[ωB97X-D3(BJ)] gaseous MnI2, name: manganese diiodide: center–ligand internuclear distance R(Mn–I) = 2.506 Å, I-Mn-I bond angle = 180 degrees
[ωB97X-D3(BJ)] gaseous MnI(CO)5⁺, doublet, cation of: pentacarbonyliodomanganese: Mn–I interatomic distance = 2.519 Å, length of the shortest bond between central Mn and ligand C = 1.941 Å, longest Mn(center)–C(ligand) distance = 1.949 Å, smallest angle subtended at manganese by two bonded carbon atoms = 87 degrees, largest C–Mn–C bond angle = 175 degrees, smallest angle subtended at manganese by its carbon and iodine neighbours = 87 degrees